Relaxed structures from a DFT study of amorphous Ru60Ta15C25; melt-quenched

They can include metastable forms, forms that only their symmetry keeps from distorting, and reference structures, such as a clean host or a free molecule. Many lattices were held, and may come from another functional. Learned potentials proposed many of the starting structures, and made any amorphous part.

A cell of the glass (35 C, 84 Ru and 21 Ta atoms), relaxed in PBEsol with its volume free:
140
Lattice="12.0107 0 0 0 12.0107 0 0 0 12.0107" pbc="T T T"
C 8.11 2.869 0.13
Ru 3.663 0.42 0.174
Ru 8.276 10.225 0.256
C 1.725 0.654 0.421
Ru 6.71 1.324 0.396
Ta 1.458 10.311 0.535
Ta 7.826 7.591 0.675
Ru 1.936 2.682 0.78
Ru 9.407 1.586 0.944
Ru 3.355 5.044 0.866
Ta 10.241 4.139 1.006
C 3.856 6.978 0.961
Ru 5.82 10.762 0.96
Ru 6.62 3.876 1.246
Ta 0.235 6.931 1.166
Ru 10.271 8.873 1.317
C 9.885 10.88 1.266
Ru 3.89 9.109 1.487
C 7.654 5.554 1.569
C 4.669 3.748 1.721
C 5.925 8.313 1.775
Ru 5.567 6.293 2.041
C 6.739 0.135 2.068
Ru 11.617 11.443 2.051
Ru 11.766 2.151 2.191
Ru 9.53 6.405 2.2
Ru 0.884 4.582 2.297
Ta 4.817 1.41 2.367
Ru 1.991 0.759 2.491
Ru 2.481 7.134 2.542
C 2.312 9.417 2.58
Ru 8.597 11.514 2.599
C 9.627 2.656 2.69
Ru 7.521 9.175 2.69
C 11.067 7.678 2.775
Ru 7.546 1.872 2.909
Ru 3.166 3.47 3.104
Ru 0.442 9.156 3.06
Ru 8.502 4.308 3.173
Ru 3.528 10.933 3.269
C 2.294 5.371 3.495
C 11.99 0.509 3.66
Ru 5.188 8.472 3.745
Ru 6.002 11.192 3.692
Ta 5.915 4.024 3.77
Ru 11.079 3.868 3.905
Ru 7.373 6.769 4.041
Ru 10.037 1.289 4.152
C 4.506 2.453 4.286
Ta 0.235 6.487 4.269
Ta 9.676 8.255 4.295
C 8.68 10.266 4.253
Ru 10.692 10.699 4.298
Ru 1.225 11.223 4.718
Ta 2.59 8.826 4.782
Ru 9.765 5.818 4.891
Ta 3.853 6.129 4.851
C 7.707 4.813 4.971
Ta 2.983 1.186 5.071
Ru 0.506 1.888 5.055
Ru 1.606 4.272 5.057
Ta 5.98 1.276 5.305
Ru 7.129 9.277 5.267
Ru 8.137 2.661 5.364
Ru 8.181 11.82 5.399
C 1.303 7.409 5.809
Ru 0.041 9.003 5.828
Ru 4.253 10.653 5.757
C 9.448 1.19 6.123
Ta 4.239 3.601 6.144
Ru 6.167 5.431 6.109
Ru 11.297 3.805 6.403
Ru 5.125 7.86 6.395
Ru 9.506 9.712 6.488
C 2.781 5.228 6.608
Ta 11.333 11.817 6.571
Ru 8.752 4.737 6.733
C 5.813 9.862 6.722
Ta 7.905 7.26 6.781
C 0.008 2.041 7.036
Ru 0.759 5.833 7.023
Ru 1.912 10.175 7.196
Ru 10.392 7.215 7.263
C 3.318 11.569 7.288
Ru 4.224 1.313 7.425
Ru 6.215 11.749 7.445
Ta 2.607 7.616 7.509
Ru 1.609 0.821 7.565
Ta 1.88 3.383 7.556
Ru 6.696 2.522 7.727
Ru 9.471 2.535 7.738
C 5.645 4.171 7.685
Ta 8.907 0.049 8.012
Ru 7.402 9.473 8.048
Ru 4.401 5.732 8.094
C 9.401 8.768 8.196
Ru 11.585 9.432 8.313
Ru 4.465 9.572 8.294
C 11.422 5.942 8.461
Ru 7.049 5.264 8.694
C 10.861 11.246 8.707
C 8.32 3.661 8.857
Ru 11.455 1.537 8.952
Ru 4.346 3.204 9.067
Ru 9.684 5.224 9.197
Ru 5.964 7.631 9.173
C 7.093 11.62 9.202
Ru 0.104 4.106 9.25
Ru 3.162 11.614 9.314
Ru 1.847 9.165 9.617
Ru 0.602 6.892 9.713
Ru 2.508 4.931 9.751
Ru 3.532 7.324 9.842
Ta 8.526 7.52 9.775
Ru 0.648 11.407 9.78
Ru 5.531 0.8 9.871
Ru 9.509 10.045 9.881
Ta 2.106 1.927 10.142
C 10.1 1.103 10.363
Ta 6.673 3.063 10.361
Ru 6.447 10.153 10.394
Ru 9.404 2.988 10.527
Ru 8.302 0.305 10.639
Ru 5.211 5.349 10.661
C 10.781 4.564 10.878
C 6.739 6.715 10.857
Ru 11.706 8.96 11.036
Ru 3.837 9.77 11.018
C 5.031 11.369 11.202
C 2.771 3.868 11.33
Ru 7.971 5.2 11.362
C 9.492 8.585 11.426
C 0.652 0.366 11.517
Ru 11.753 2.268 11.493
Ru 10.376 6.533 11.505
Ru 10.746 11.646 11.604
Ru 0.646 4.854 11.673
Ru 4.521 2.905 11.841
Ru 5.317 7.793 11.792
Ru 2.238 7.796 11.933

A cell of the glass (35 C, 84 Ru and 21 Ta atoms), relaxed in PBEsol with its volume free:
140
Lattice="12.0201 0 0 0 12.0201 0 0 0 12.0201" pbc="T T T"
Ru 2.126 2.842 0.139
Ru 10.076 5.304 0.234
Ta 6.554 8.821 0.229
Ru 7.429 6.121 0.286
Ru 9.757 0.041 0.384
Ru 4.839 6.445 0.418
Ru 4.722 1.605 0.519
Ru 2.588 7.785 0.512
C 8.764 9.185 0.513
Ru 3.991 9.988 0.592
Ru 6.381 11.666 0.712
Ta 5.731 4.015 0.91
Ta 0.174 7.189 0.898
Ta 2.401 0.45 1.081
Ru 10.297 2.767 1.112
Ru 10.68 9.336 1.082
Ru 0.325 4.453 1.364
Ru 2.846 5.09 1.383
C 4.781 8.288 1.389
Ru 7.831 1.886 1.55
Ru 0.016 11.467 1.708
Ta 8.762 7.55 2.044
Ru 8.422 10.387 2.132
Ru 8.256 4.405 2.161
Ru 0.615 2.007 2.349
C 3.06 10.741 2.332
C 6.452 10.591 2.357
Ru 3.326 2.635 2.629
Ru 1.612 9.235 2.564
Ru 4.499 0.129 2.732
C 1.809 3.974 2.746
Ru 6.227 5.899 2.764
Ru 3.815 7.315 2.825
C 11.726 9.825 2.816
Ta 9.855 0.863 2.876
Ru 6.187 8.635 2.903
Ta 10.68 5.361 2.977
Ru 5.96 2.74 3.139
Ru 11.218 7.984 3.416
Ru 7.017 0.279 3.465
Ru 1.369 5.891 3.613
C 5.719 10.59 3.645
Ru 1.813 11.776 3.654
Ta 4.055 4.861 3.772
C 9.344 11.004 3.812
C 0.101 0.812 3.928
C 9.067 4.275 4.03
C 2.14 7.88 3.957
Ta 3.754 9.759 4.215
C 5.006 1.236 4.293
Ru 8.38 6.228 4.34
Ru 8.323 2.373 4.355
C 7.475 8.173 4.36
Ru 11.3 11.018 4.421
C 10.341 3.778 4.497
Ru 9.112 9.211 4.503
Ta 1.662 2.697 4.739
C 11.72 6.407 4.695
Ru 10.977 1.956 5.049
Ta 5.785 7.006 5.14
Ru 6.445 4.459 5.261
Ru 1.077 9.189 5.276
Ru 4.287 2.749 5.358
Ru 11.861 4.515 5.519
Ru 3.262 7.383 5.507
Ru 8.77 11.837 5.542
Ru 3.741 0.133 5.614
Ta 6.456 10.068 5.597
C 2.113 10.899 5.661
Ru 6.436 1.182 5.857
Ru 10.491 7.488 5.89
Ru 2.558 4.799 5.972
C 4.725 8.779 5.972
Ru 1.005 0.503 6.139
C 7.453 5.994 6.246
Ta 9.062 4.438 6.254
Ru 0.954 6.678 6.252
C 5.887 3.042 6.548
Ru 7.946 8.033 6.452
Ru 10.614 9.906 6.832
Ru 8.89 2.045 6.873
Ru 3.3 9.758 6.998
C 7.166 11.654 6.96
Ru 10.711 0.445 7.294
Ru 2.064 2.626 7.372
Ru 4.955 5.203 7.445
Ru 11.295 3.076 7.64
C 3.225 4.264 7.766
Ta 10.854 5.794 7.821
Ru 5.561 8.21 7.793
Ru 5.254 11.454 7.757
Ru 2.778 0.182 8.032
Ta 4.642 1.992 8.015
Ru 7.059 3.632 8.006
Ru 0.119 8.202 7.965
Ru 7.877 6.098 8.139
Ru 8.541 10.65 8.097
Ta 0.741 10.664 8.095
Ru 2.86 7.093 8.275
C 7.558 8.825 8.298
Ru 1.312 5.057 8.372
C 2.091 8.901 8.36
Ru 7.24 0.979 8.517
Ru 9.612 8.179 8.651
C 4.699 6.648 8.786
Ru 0.536 1.273 9.023
Ru 9.848 1.849 9.459
Ru 9.404 4.48 9.483
Ru 6.285 9.923 9.629
C 8.782 11.963 9.629
C 7.939 2.817 9.662
Ru 3.197 3.608 9.729
Ta 3.573 10.272 9.678
Ru 10.768 11.417 9.711
Ta 6.064 5.369 9.979
Ru 7.334 7.65 10.023
Ru 11.474 6.637 10.079
Ta 11.899 3.848 10.168
Ru 1.556 8.436 10.215
Ru 5.348 0.229 10.273
C 1.612 2.436 10.258
Ru 5.895 2.745 10.296
Ru 4.672 7.881 10.333
Ru 2.99 0.977 10.53
Ru 11.267 9.173 10.564
C 8.522 5.852 10.653
Ta 2.146 5.9 10.842
Ru 8.566 10.264 10.838
Ru 1.203 11.11 10.894
Ru 7.804 1.093 11.041
Ru 9.433 7.655 11.344
C 5.386 10.552 11.331
C 4.292 3.276 11.443
C 9.711 1.872 11.516
Ta 11.972 1.309 11.616
Ru 8.148 3.579 11.636
C 0.116 5.45 11.62
C 2.35 9.632 11.592
C 3.909 4.676 11.684
C 11.395 10.921 11.833

A cell of the glass (35 C, 84 Ru and 21 Ta atoms), relaxed in PBEsol with its volume free:
140
Lattice="12.004 0 0 0 12.004 0 0 0 12.004" pbc="T T T"
Ru 7.935 7.495 0.007
Ta 10.28 8.987 0.184
Ta 1.648 2.352 0.313
Ru 4.42 3.982 0.313
C 3.779 5.921 0.261
C 0.885 4.374 0.495
Ru 9.458 11.781 0.516
Ta 11.499 6.034 0.696
Ru 5.956 9.19 0.703
Ru 0.818 10.053 0.673
Ru 9.154 2.406 0.833
Ru 11.938 0.403 0.855
Ta 7.087 5.022 1.072
Ru 6.416 2.443 1.168
Ru 2.183 6.999 1.215
Ru 2.668 11.93 1.21
Ru 5.12 6.777 1.495
Ru 3.429 9.515 1.483
Ru 5.187 11.785 1.57
Ru 7.941 10.182 1.757
Ru 11.759 3.442 1.888
C 7.168 7.214 1.93
Ru 3.895 2.057 2.021
Ru 9.505 5.088 2.083
Ru 11.852 8.055 2.195
C 1.723 8.729 2.201
Ta 2.448 4.595 2.253
Ru 7.742 0.626 2.369
Ru 10.593 10.355 2.406
C 9.853 3.178 2.456
Ru 8.996 7.899 2.648
C 5.103 9.961 2.588
Ru 5.23 4.205 2.742
Ru 1.392 1.362 2.907
Ta 10.429 0.969 3.014
C 10.517 6.614 2.953
Ta 7.749 3.348 3.334
Ru 6.388 8.526 3.26
Ta 1.322 10.623 3.273
Ru 0.088 5.601 3.614
Ru 7.161 6.042 3.631
Ru 3.631 0.168 3.839
Ta 4.313 6.676 3.922
Ru 6.165 11.139 3.854
Ru 1.922 7.643 3.956
Ru 5.812 1.749 4.098
C 9.902 9.508 4.085
C 3.836 4.594 4.172
Ru 3.946 9.379 4.18
Ru 8.675 11.046 4.205
C 0.173 0.539 4.288
Ru 10.266 3.371 4.331
Ru 3.174 2.773 4.389
Ru 0.767 3.289 4.407
Ru 9.497 6.05 4.731
Ta 11.263 8.011 4.845
Ru 8.586 1.467 4.996
C 2.728 10.749 4.976
Ru 11.238 10.885 5.009
C 5.915 6.395 5.229
C 0.858 6.558 5.266
Ta 8.354 8.597 5.325
C 7.011 2.831 5.418
Ru 5.585 4.395 5.352
Ru 2.332 5.197 5.445
C 5.476 0.147 5.509
Ru 11.18 1.526 5.839
Ta 1.647 0.434 5.853
Ru 5.71 8.396 5.864
Ru 1.385 9.479 5.872
Ru 8.527 3.982 6.087
Ta 11.512 4.944 6.194
Ru 4.055 1.612 6.331
Ru 4.06 10.931 6.438
Ru 6.849 10.862 6.399
Ru 7.402 6.371 6.473
Ru 3.253 7.673 6.477
Ru 6.563 1.44 6.743
C 10.305 3.196 6.722
Ru 1.742 2.906 6.776
C 0.31 11.063 6.829
Ta 9.389 11.288 6.859
Ru 9.935 7.227 7.232
Ru 0.748 7.285 7.21
Ru 4.009 4.287 7.338
C 2.762 5.881 7.382
Ru 9.178 1.788 7.636
C 9.421 9.172 7.562
C 5.709 9.611 7.576
C 8.231 5.056 7.737
Ru 7.474 8.68 7.87
C 2.124 8.838 7.86
C 7.688 0.151 7.954
C 3.447 2.422 8.049
Ru 6.638 3.885 7.978
Ta 11.49 9.42 8
C 11.468 5.88 8.099
Ru 5.27 6.993 8.139
Ru 1.966 10.88 8.132
Ru 11.459 0.243 8.224
Ru 11.623 2.817 8.277
Ru 1.263 4.925 8.432
Ru 9.925 4.739 8.647
Ru 4.047 9.384 8.644
C 5.238 5.087 8.771
Ru 3.956 0.55 8.85
Ru 2.677 7.1 9.07
Ru 6.409 10.917 9.089
Ru 6.847 1.592 9.302
Ta 7.767 6.46 9.286
Ru 1.973 2.658 9.433
Ru 4.617 3.265 9.643
Ru 9.438 8.565 9.64
Ta 9.115 12 9.79
Ta 11.69 6.852 9.953
C 5.422 0.4 10.188
Ru 9.257 2.644 10.185
Ru 6.047 8.521 10.208
C 11.411 8.988 10.162
Ru 1.44 9.139 10.201
Ru 11.828 1.466 10.423
Ta 1.906 11.888 10.496
Ru 5.122 5.964 10.587
Ru 11.33 10.9 10.619
Ru 6.921 3.821 10.696
Ru 11.691 4.047 10.782
C 3.205 3.026 11.006
Ta 2.229 5.098 10.975
C 1.575 7.226 11.028
Ru 4.564 10.698 11.126
C 7.131 5.83 11.153
C 9.845 7.06 11.207
Ru 7.924 9.973 11.185
Ru 9.33 5.178 11.256
Ta 3.701 8.07 11.308
C 7.608 2.122 11.434
Ru 4.206 1.339 11.516
C 10.181 1.318 11.451
C 2.616 10.119 11.626
Ru 6.887 0.237 11.694
